Computed values

- HfTiAs in I4/mmm, no. 139: r2SCAN meta-GGA orbital-resolved DOS at E_F for Hf 5d (eV⁻¹ per Hf atom) 0.37, orbital-resolved DOS at E_F for Ti 3d (eV⁻¹ per Ti atom) 0.82, orbital-resolved DOS at E_F for As 4s (eV⁻¹ per As atom) 0.004, orbital-resolved DOS at E_F for As 4p (eV⁻¹ per As atom) 0.041
- Sc2Co2Zn in C2/c, no. 15: r2SCAN meta-GGA orbital-resolved DOS at E_F for Sc 3d (eV⁻¹ per Sc atom) 0.49, orbital-resolved DOS at E_F for Co 3d (eV⁻¹ per Co atom) 0.51, orbital-resolved DOS at E_F for Zn 3d (eV⁻¹ per Zn atom) 0.011